DFT results

diffusion of the Si vacancy along the coincidence interface of tetragonal WSi2(110) with Si-terminated 3C-SiC(111), matched at 4:9 surface cells, rotated by 0.2°, SiC strained by -1.7% and -2.5% by PBEsol (remark: the same calculation in r2SCAN missed its lab check; an idealized interface) → diffusion barrier along [-111] 0.68 eV, migration barrier in the plane, perpendicular to [-111] 0.68 eV, excess migration barrier over bulk for the easiest direction 0.01 eV, migration barrier in the easiest direction minus the bulk's, plus the segregation energy -0.19 eV
NH2-functionalized Si(100)-(2×1) with one NH2/H pair on each dimer, identically oriented throughout the row, reaction N-H* + Zr(NMe2)4 → N-Zr(NMe2)3* + HNMe2 (first ligand exchange), 1.18 nm² supercell by transition-state theory on HSE06-D3(BJ)//r²SCAN+rVV10 with a ωB97M-V cluster correction (remark: r2SCAN+rVV10 missed its lab check on barriers) → base-10 log of the elementary-step rate constant, in s⁻¹, from the adsorbed initial state at 100 °C 5.3, base-10 log of the elementary-step rate constant, in s⁻¹, from the adsorbed initial state at 200 °C 6.6, base-10 log of the elementary-step rate constant, in s⁻¹, from the adsorbed initial state at 300 °C 7.5, base-10 log of the elementary-step rate constant, in s⁻¹, from the adsorbed initial state at 400 °C 8.1
TiRu in Pm-3m, vacancy-mediated aluminum diffusion, replacing titanium, with a titanium-site vacancy as its partner by r2SCAN → Bader charge on Al in the most stable configuration 1.86 e, μ(Al) in the lowest-energy state 0.0 μ_B, defect relaxation volume in the ground state -8.4 Å^3, d_min(Al-Ru) in the lowest-energy configuration 2.66 Å, d_min(Al-Ti) in the lowest-energy configuration 3.01 Å
SiO2/Si0.75Ge0.25(110) stack with the Si0.75Ge0.25 coherently strained to silicon, O atom (bonded to 2 Si at 1.58 to 1.66 Å with an angle of 136°; 1.6 Å from the defect's centre; 1.8 Å into the amorphous SiO2 from the interface) at a Si dangling bond (backed by two O and one Si) (charge +1; 1.0 Å into the amorphous SiO2 from the interface) in a stack by HSE06 (remark: one small model of the interface) → ground-state IAO charge of O -0.87 e
electron-attachment-induced cleavage of vapor-phase SiF(OH)3 into neutral Si(OH)3 and the atomic fluorine anion by r²SCAN-D4//ωB97X-D3(BJ) (remark: not checked against measurements) → 0 K thermochemical limit for the reaction 3.56 eV
a-In–Ga–Zn–O with cation ratio In:Ga:Zn = 3:1:2, In atom (bonded to 6 O at 2.02 to 2.52 Å), defect-free quenched configuration #1 by HSE06 on r²SCAN geometries (remark: such values missed their lab check, which had only other elements; a learned potential made the glass) → ¹¹⁵In quadrupole coupling C_Q (eQV_zz/h) -267 MHz
the Σ3 (112)[1-10] symmetric tilt grain boundary in fcc Cu by LAK + Landauer transport (remark: the same calculation in r2SCAN missed its lab check) → RA product 0.109 fΩ m², average electron reflection coefficient 10.9 %, Landauer G/A 1.002 ×10¹⁵ S/m²
the gas-phase dissociative electron attachment e⁻ + SiF2I2 → SiFI2⁻ + F by CCSD(T)//ωB97X-D3(BJ) (remark: not checked against measurements) → 0 K thermochemical limit for the reaction 3.38 eV
gas-phase reaction BCl2(NEt2) → BCl(NEt2) + Cl by a collision-limit estimate on r²SCAN-D4//PBE0-D3(BJ) (remark: not checked against measurements) → log₁₀ of the upper-bound high-pressure-limit rate coefficient in s⁻¹ at 200 °C -36.1, log₁₀ of the upper-bound high-pressure-limit rate coefficient in s⁻¹ at 300 °C -26.7, log₁₀ of the upper-bound high-pressure-limit rate coefficient in s⁻¹ at 400 °C -20.1
amorphous-phase ZrF4, reaction Zr* + 4 F* + Sn(acac)2(g) → Zr vacancy + ZrF3(acac)(g) + SnF(acac)(g) at a top Zr atom (originally bonded to 6 F), 1.39 nm² surface cell by ωB97M-V//r²SCAN+rVV10 (remark: r2SCAN+rVV10 missed its lab check on which materials etch; one site of one small amorphous model) → overall reaction energy per atom removed 2.53 eV
Al2Cu in I4/mcm, titanium replacing copper (TiCu), chemical potentials bounded by the elemental phases or spontaneous vacancy formation, competing compounds not considered by r2SCAN (remark: not checked against measurements) → defect formation energy of dissolved Ti, Cu-rich chemical potentials, bulk Ti reference 1.36 eV, defect formation energy of dissolved Ti, Al-rich chemical potentials, bulk Ti reference 0.88 eV
amorphous SiO2 with 4.1 OH per nm², Si atom (in C2H6ClSi; bonded to 2 C and Cl, and to O of the surface) of the adsorbed product of the step O-H* + SiMe3Cl → O-SiMe2Cl* + CH4, coverage 0.69 per nm² by r²SCAN ΔSCF on r²SCAN+rVV10 geometries (remark: not checked against measurements; one small patch, and a learned potential made the glass; the surface is metastable, as it has a lower form; the product may have lower forms) → ΔBE(Si 2p3/2) vs. Si bonded to 3 C and 1 Cl in Me3SiCl(g) 0.92 eV, initial-state part of the Si 2p3/2 shift (relative to Si bonded to 3 C and Cl in gaseous SiMe3Cl) 1.40 eV, final-state (screening) part of the Si 2p3/2 shift (relative to Si bonded to 3 C and Cl in gaseous SiMe3Cl) -0.48 eV
InGaZnO4 (amorphous), O atom (bonded to 1 In, 1 Ga and 1 Zn; 3.31 Å from the defect) at an O vacancy holding two H (charge 0; as two H on metals; the missing O was bonded to 1 Ga and 2 Zn; nearest metals Zn at 1.5 Å, Zn at 2.7 Å, Zn at 2.8 Å, Zn at 3.5 Å and Ga at 3.5 Å) by r2SCAN (remark: such values missed their lab check; a learned potential made the glass; the structure isn't a minimum in HSE06; includes a lasting rearrangement of the glass) → ¹⁷O quadrupole coupling constant (C_Q) 4.74 MHz, η (EFG) 0.52
wurtzite Al0.67Sc0.33N with Ti on 4.17% of the cation sites and C on 4.17% of the anion sites, fully relaxed Al30Sc16Ti2C2N46 supercell, one special quasi-random structure by PBEsol → longitudinal acoustic velocity along c (open circuit) 8.30 km/s
gaseous Y(iPr)3 by PBE0-D3(BJ) → molecular dipole moment 1.41 D, highest occupied molecular orbital (HOMO) energy -5.41 eV, calculated HOMO-LUMO energy gap 4.45 eV, zero-point vibrational energy 712.9 kJ/mol, entropy at 298 K and standard pressure 544 J/(mol K), strongest infrared absorption peak, harmonic wavenumber 2981 cm-1
an O vacancy in amorphous In-Zn oxide (In:Zn = 1:3), 153-atom sample no. 3, Fermi level at the conduction band minimum, against ½O2 by HSE06 (remark: a learned potential made the glass; not checked against measurements; the highest saddle's energy is only estimated) → E_f + E_m (lowest formation energy, long-range migration barrier), q = +2 3.30 eV
clean tungsten (110) surface, (cyclopentadienyl)tris(dimethylamido)zirconium adsorbed, 1.13 nm² supercell by r²SCAN+rVV10 (remark: crowded by its periodic images; the adsorbed molecule has a nearly broken bond) → minimum C(molecule)–W(surface) distance 2.13 Å, minimum Zr(molecule)–W(surface) distance 2.98 Å, minimum N(molecule)–W(surface) distance 2.30 Å, maximum Zr-C bond elongation upon adsorption 87 %, adsorbate net charge from Bader analysis -1.33 e
gaseous Ta(NMe2), name: (dimethylamido)tantalum by ωB97X-D3(BJ) → zero-point energy 2.227 eV
transition state of the gas-phase oxidative addition Ru(Me-amd)2(CO) + HCl → RuH(Me-amd)2Cl(CO), singlet path, step 1 of 2; Me-amd: N,N'-dimethylacetamidinate by ωB97X-D3(BJ) → length of the Cl–H bond that is cleaved in the reaction 1.30 Å, Mayer bond index of the Cl-H bond that the reaction cleaves 0.88, d(Ru–Cl) for the bond formed by the reaction 2.61 Å, MBO(Ru–Cl) for the bond formed during the reaction 0.38, d(Ru–H) for the bond formed by the reaction 2.32 Å, MBO(Ru–H) for the bond formed during the reaction 0.07
alpha-Al2O3 in R-3c, Au on Al's site, charge +2, no free-carrier scattering, 1e20 defects/cm³, averaged over directions by HSE06 (partly with r²SCAN force constants) + T-matrix and Boltzmann transport (remark: the same calculation in r2SCAN missed its lab check on dopants that give free carriers; may not be converged in the phonon mesh) → κ_lat at 300 K with the defects modeled as pure mass disorder 26.4 W/m·K
TiN(001)/m-HfO2(010)/TiN(001) stack with 7.5 extra O atoms per nm², O atom (bonded to 3 Hf at 2.04 to 2.11 Å; 2.5 Å from the defect's centre; 4.0 Å into the monoclinic HfO2(010) from the electrode's outer plane) at F on O's site (1.6 Å into the monoclinic HfO2(010) from the electrode's outer plane) in a stack by r²SCAN ΔSCF (remark: atoms' shifts narrowly missed their lab check; one small model of the interface) → change in the same atom's O 1s binding energy on introducing the defect 0.22 eV
gaseous Rh(OAc)3, name: tris(acetato)rhodium by ωB97M-V//ωB97X-D3(BJ) (remark: not checked against measurements) → vertical first electron affinity 0.32 eV, adiabatic EA 2.04 eV, VDE of the anion 3.94 eV
GeF2(OH)⁻ formation through loss of neutral OH in DEA to gaseous GeF2(OH)2 by B2GP-PLYP-D3(BJ)//ωB97X-D3(BJ) (remark: not checked against measurements) → 0 K thermochemical limit for the reaction 1.15 eV
β-Si3N4(0001) with 6.0 NH2 and 6.0 NH per nm², band of the symmetric N-H stretch of weakly hydrogen-bonded NH2 bonded to Si (2 modes per cell) at the reacting site before the step N-H* + SiMe2(NMe2)2 → N-SiMe2(NMe2)* + HNMe2, 1.5 nm² cell by rev-vdW-DF2 (remark: not checked against measurements) → integrated IR absorption intensity per cell, polarised along the surface normal 0.0 km/mol
GaEt3 adsorbed on hydroxylated monoclinic HfO2(-111), with 2.3 terminal OH and 2.3 bridging OH per nm², molecular adsorption, coverage 0.76 nm⁻² by rev-vdW-DF2//r²SCAN+rVV10 (remark: not checked against measurements) → adsorption energy, defined as E(adsorbate/surface) − E(surface) − E(free adsorbate) -1.24 eV
ZnS in F-43m, coherent twin boundary on (111), a rotation twin, under 2% tensile biaxial strain in the plane, repeated every 34 Å by r2SCAN (remark: not checked against measurements; a shift away from the gap comes only from the repetition) → calculated BGN -0.015 eV, VBM shift relative to the perfect crystal -0.005 eV, E_CBM − E_CBM(perfect crystal) 0.010 eV
AlN (wurtzite), Ga content 4.17% and La content 4.17% of cation sites, fully relaxed Al44Ga2La2N48 supercell, one special quasi-random structure by r²SCAN+rVV10 (remark: the same calculation in HSE06 missed its lab check) → calculated E_gap (counting any defect levels) 3.79 eV
gaseous W(NH2)2, name: diamidotungsten by binary-encounter-Bethe (BEB) theory on Hartree-Fock orbitals with an ωB97M-V threshold (remark: not checked against measurements; Hartree-Fock's electronic state may differ from DFT's; a ground state's spin is unsure) → peak electron-impact TICS 11.1 Å², energy of the electron-impact ionisation cross-section maximum 70 eV
layer of (100)-oriented o-Hf0.5Zr0.5O2 with an amorphous SiO2 underlayer, Hf atom (bonded to 6 O at 2.10 to 2.18 Å; 2.2 Å from the defect's centre; 4.1 Å into the orthorhombic Hf0.5Zr0.5O2 from the interface) at an O vacancy (charge +1; spin moment 1 μB; 3.0 Å into the orthorhombic Hf0.5Zr0.5O2 from the interface) in a stack by PBEsol ΔSCF on HSE06 geometries (remark: atoms' shifts narrowly missed their lab check; one small model of the interface; the alloy is an ordered stand-in; the frozen core made Hf's shifts 21% too large in test molecules) → initial-state part of the Hf 4f shift (relative to the mean line inside the orthorhombic Hf0.5Zr0.5O2 without the defect) 0.16 eV, final-state binding-energy shift ΔE_final of Hf 4f w.r.t. the interior average of defect-free o-phase Hf0.5Zr0.5O2 -0.38 eV
the reaction CN* → C* + N* on Ir(111) precovered with 3.9 C per nm², 1.03 nm² cell by rev-vdW-DF2 (remark: the barrier may be too high, as the path starts above the reactants' lowest state; the layer rearranges into a higher form than its reference, and a lower one may exist; the search may have missed a lower arrangement of the layer) → length of the breaking C-N bond in the transition state 1.81 Å, abs(ν_imag) at the TS, rigid slab 442 cm-1, net Bader charge of the adsorbate at the transition state -0.90 e, ZPE(TS) − ZPE(reactant state) -0.08 eV
CCCCC(ads) → CCCC(ads) + C(ads) on mixed-terminated (Al/Co) CoAl(110) by RPBE//rev-vdW-DF2 (remark: not checked against measurements) → surface reaction energy ΔE, each adsorbate in its own cell -0.18 eV
dissociative ionization of gas-phase SnCl3(OSiH3) by electron impact to give SnCl2(OSiH3)⁺ + Cl + 2e⁻ by PBE0-D3(BJ)//ωB97X-D3(BJ) (remark: not checked against measurements) → 0 K thermochemical limit for the reaction 11.96 eV